First-principles data

| crystal | space group | theory | bulk modulus B0 [GPa] |
|---|---|---|---|
| Ca₂AuAs | Fm-3m | PET-OMAD-S (machine-learned potential) | 53 |
| Cu₄SnAs₁₀ | R3m | GGA-PBEsol | 31 |
| Pb₆Se₅Te | C2/m | GGA-PBEsol | 52 |
| Sc₄La | I4/m | PET-MAD-S 1.6 (machine-learned potential) | 41 |
| Ni₅Ge | Cmmm | GGA-PBEsol | 222 |
| CsBaCO₃F | P-6m2 | GGA-PBEsol | 41 |
| Fr₂CuAgS₃O | Cm | HISS | 17 |
| WMo₂Cr | F-43m | LDA | 299 |
| YLaPdCu | F-43m | GGA-PBEsol | 78 |
| MgP₂ | Pna2₁ | GGA-PBEsol | 57 |
| AlB4Sb5 | R3m | PET-OMat-S (machine-learned potential) | 80 |
| L12 YAl₃ | - | GGA-PBEsol | 82 |
| ZrRuNiGa | F-43m | MACE-MPA-0 (machine-learned potential) | 173 |
| CdAlSbS | R3m | GGA-PBEsol | 55 |
| In₃GaAl₂As₆ | Pmm2 | PET-OMAD-S (machine-learned potential) | 59 |
| MoRhP | P-62m | GGA-PBEsol | 269 |